DFT results

formula  system  method  remark  O 1s core-electron binding energy (CEBE) from the adsorbate-free substrate's vacuum level on a scale anchored to one measured line [eV]
bare (0001)-oriented slab of hexagonal La₂O₃  surface O atom (bonded to 4 La; 1.1 Å below the adsorbate-free surface's top heavy atom) beside reacted acetic acid (split into C2H3O2 (on La) and H (on O)), surface coverage 0.83 nm⁻²  PBEsol ΔSCF on r2SCAN+rVV10 geometries  its lab check passed, but had no case like this; other products may be lower; a little less sure, as it converged slowly  533.23